Computed values

Formula	Space group	Case	Method	Remark	Result	experiment
TiReB	Cmcm	-	r2SCAN+rVV10	-	computed band gap 0.00 eV	-
Cu2ZnSiSe2S2	Pc, monoclinic	-	DFT (r2SCAN)	-	bulk modulus 77 GPa	-
(0001) Sr2ZnSn3 surface	P63/mmc, hexagonal	-	DFT (r2SCAN)	-	surface energy 0.78 J/m²	-
Ga8Te12S3	C2/c, monoclinic	-	hybrid DFT (HSE06)	-	computed band gap 1.21 eV	-
MgPo	F-43m	-	r2SCAN+rVV10	-	density 5.35 g/cm³; energy above competing phases -372 meV/atom; cohesive energy 2.87 eV/atom	MgPo (NiAs type, P63/mmc): density = 6.7 g/cm³ (calculated from lattice parameters)
rocksalt LaBi	-	-	DFT (r2SCAN)	-	net moment 0.00 μB per atom	-
TmNb2Al4	I4/mmm, tetragonal	-	r2SCAN+rVV10	4f moments left out	net moment 0.00 μB per atom	-
BaCu2Te2	Pnma, orthorhombic	-	DFT (r2SCAN)	another defect is cheaper	energy of the cheapest swap of two unlike atoms 3.42 eV	-
β-Ge3N4	P63/m, hexagonal	-	DFT (r2SCAN)	-	volume 12.3 Å³ per atom	-
TeSe2	P-3m1, trigonal	non-spin-polarized	r2SCAN+D4	-	computed least direct gap 0.20 eV	-
Y2Cu2Cd	P4/mbm, tetragonal	-	DFT (r2SCAN)	-	volume 21.0 Å³ per atom	-
NaCaLuF6	Imm2, orthorhombic	-	DFT (r2SCAN)	-	energy of formation -4.03 eV per atom	-